{"compound": "BaCa₃Cu", "space_group": "#221", "method": "r²SCAN", "nearest neighbours (Ca–Cu) [Å]": 2.92, "nearest neighbours (Ba–Ca) [Å]": 4.13}
{"compound": "Ra₂CePtO₆", "space_group": "#225", "method": "r²SCAN", "nearest neighbours (Pt–O) [Å]": 2.03, "nearest neighbours (Ce–O) [Å]": 2.23, "nearest neighbours (Ra–O) [Å]": 3.01}
{"compound": "ZnGe13Si17P", "space_group": "P1", "method": "r²SCAN", "nearest neighbours (Si–P) [Å]": 2.31, "nearest neighbours (Si–Si) [Å]": 2.34, "nearest neighbours (Zn–P) [Å]": 2.35, "nearest neighbours (Ge–P) [Å]": 2.38, "nearest neighbours (Ge–Si) [Å]": 2.38}
{"compound": "Ca₃GaN₃", "space_group": "#14", "method": "r²SCAN", "nearest neighbours (Ga–N) [Å]": 1.94, "nearest neighbours (Ca–N) [Å]": 2.28}
{"compound": "EuPdIn₄", "space_group": "#63", "method": "r²SCAN", "nearest neighbours (Pd–In) [Å]": 2.66, "nearest neighbours (In–In) [Å]": 2.98, "nearest neighbours (Eu–In) [Å]": 3.25}
{"compound": "LaAu₁₂Al₆", "space_group": "#166", "method": "r²SCAN", "nearest neighbours (Au–Al) [Å]": 2.60, "nearest neighbours (La–Au) [Å]": 3.16}
{"compound": "CsAgPbF₆", "space_group": "#149", "method": "r²SCAN", "nearest neighbours (Pb–F) [Å]": 2.08, "nearest neighbours (Ag–F) [Å]": 2.46, "nearest neighbours (Cs–F) [Å]": 3.01}
{"compound": "Na₃CoMn₃S₈", "space_group": "#166", "method": "r²SCAN", "nearest neighbours (Co–S) [Å]": 2.30, "nearest neighbours (Mn–S) [Å]": 2.42, "nearest neighbours (Na–S) [Å]": 2.82}
{"compound": "LuSAt", "space_group": "#59", "method": "r2SCAN+rVV10", "nearest neighbours (Lu–S) [Å]": 2.65, "nearest neighbours (Lu–At) [Å]": 3.06}
{"compound": "HoRh3C", "space_group": "Pm-3m", "method": "r²SCAN", "nearest neighbours (Rh–C) [Å]": 2.07, "nearest neighbours (Ho–Rh) [Å]": 2.92}
{"compound": "Na₃MnOS₃", "space_group": "#36", "method": "r²SCAN", "nearest neighbours (Mn–O) [Å]": 1.65, "nearest neighbours (Mn–S) [Å]": 2.11, "nearest neighbours (Na–O) [Å]": 2.27}
{"compound": "Y₆Si₂SeS₃", "space_group": "#12", "method": "r²SCAN", "nearest neighbours (Y–Si) [Å]": 2.77, "nearest neighbours (Y–S) [Å]": 2.79, "nearest neighbours (Y–Se) [Å]": 2.90}
{"compound": "Ca(NH3)2Cl2", "space_group": "Imma", "method": "r2SCAN+rVV10", "nearest neighbours (N–H) [Å]": 1.02, "nearest neighbours (Ca–N) [Å]": 2.47, "nearest neighbours (H–Cl) [Å]": 2.53}
{"compound": "Hf₂IrPt", "space_group": "#63", "method": "r²SCAN", "nearest neighbours (Hf–Ir) [Å]": 2.65, "nearest neighbours (Hf–Pt) [Å]": 2.78}
{"compound": "Ag₃Cr(PO₄)₂", "space_group": "#12", "method": "r2SCAN+U", "nearest neighbours (P–O) [Å]": 1.51, "nearest neighbours (Cr–O) [Å]": 1.97, "nearest neighbours (Ag–O) [Å]": 2.17}
{"compound": "Zr₄PdSi", "space_group": "#124", "method": "r²SCAN", "nearest neighbours (Pd–Pd) [Å]": 2.68, "nearest neighbours (Si–Si) [Å]": 2.68, "nearest neighbours (Zr–Si) [Å]": 2.82}
{"compound": "Co₅PdSe₁₂", "space_group": "#12", "method": "r2SCAN+rVV10", "nearest neighbours (Co–Se) [Å]": 2.35, "nearest neighbours (Pd–Se) [Å]": 2.49}
{"compound": "La6MgGe2", "space_group": "Immm", "method": "r²SCAN", "nearest neighbours (Ge–Ge) [Å]": 2.54, "nearest neighbours (La–Ge) [Å]": 3.08, "nearest neighbours (La–Mg) [Å]": 3.37}
{"compound": "C₈H₁₄CoO₁₂", "space_group": "#2", "method": "r2SCAN+U+rVV10", "nearest neighbours (H–O) [Å]": 0.97, "nearest neighbours (H–C) [Å]": 1.09, "nearest neighbours (C–O) [Å]": 1.24, "nearest neighbours (Co–O) [Å]": 2.04}
{"compound": "Sc₃Ni₄Sn₂", "space_group": "#164", "method": "r²SCAN", "nearest neighbours (Ni–Ni) [Å]": 2.59, "nearest neighbours (Ni–Sn) [Å]": 2.60, "nearest neighbours (Sc–Ni) [Å]": 2.61}
{"compound": "FeRh₃Sb₈", "space_group": "#10", "method": "r²SCAN", "nearest neighbours (Fe–Sb) [Å]": 2.62, "nearest neighbours (Rh–Sb) [Å]": 2.63}
{"compound": "SrPdZn", "space_group": "#194", "method": "r²SCAN", "nearest neighbours (Pd–Zn) [Å]": 2.53, "nearest neighbours (Sr–Zn) [Å]": 3.33}
{"compound": "Y₂Ni₄RuGa₃", "space_group": "#115", "method": "r²SCAN", "nearest neighbours (Ni–Ga) [Å]": 2.37, "nearest neighbours (Ni–Ru) [Å]": 2.42, "nearest neighbours (Y–Ni) [Å]": 2.99}
{"compound": "Ni₉Al₂Te", "space_group": "#123", "method": "r²SCAN", "nearest neighbours (Ni–Al) [Å]": 2.47, "nearest neighbours (Ni–Ni) [Å]": 2.49, "nearest neighbours (Ni–Te) [Å]": 2.54}
{"compound": "PbHgO₃", "space_group": "#148", "method": "r²SCAN", "nearest neighbours (Pb–O) [Å]": 2.16, "nearest neighbours (Hg–O) [Å]": 2.26}
{"compound": "PdBrF", "space_group": "R-3m", "method": "r2SCAN+rVV10", "nearest neighbours (Pd–F) [Å]": 2.06, "nearest neighbours (Pd–Br) [Å]": 2.38}
{"compound": "Sr4In3Ga", "space_group": "Pmm2", "method": "r²SCAN", "nearest neighbours (In–Ga) [Å]": 2.98, "nearest neighbours (In–In) [Å]": 3.03, "nearest neighbours (Sr–Ga) [Å]": 3.42, "nearest neighbours (Sr–In) [Å]": 3.43}
{"compound": "K₃Fe₂Cl₈", "space_group": "#2", "method": "r2SCAN+U+rVV10", "nearest neighbours (Fe–Cl) [Å]": 2.24, "nearest neighbours (K–Cl) [Å]": 3.03}
{"compound": "Sm₄Mg₇Ge₆", "space_group": "#12", "method": "r²SCAN", "nearest neighbours (Mg–Ge) [Å]": 2.59, "nearest neighbours (Sm–Ge) [Å]": 3.05}
{"compound": "ZrTa₅", "space_group": "#65", "method": "r²SCAN", "nearest neighbours (Ta–Ta) [Å]": 2.76, "nearest neighbours (Zr–Ta) [Å]": 2.90}
{"compound": "Fr₃MnO₄", "space_group": "#44", "method": "r2SCAN+U+rVV10", "nearest neighbours (Mn–O) [Å]": 1.69, "nearest neighbours (Fr–O) [Å]": 2.81}
{"compound": "HfTiSnC", "space_group": "#186", "method": "r²SCAN", "nearest neighbours (Ti–C) [Å]": 2.17, "nearest neighbours (Hf–C) [Å]": 2.25, "nearest neighbours (Ti–Sn) [Å]": 2.95}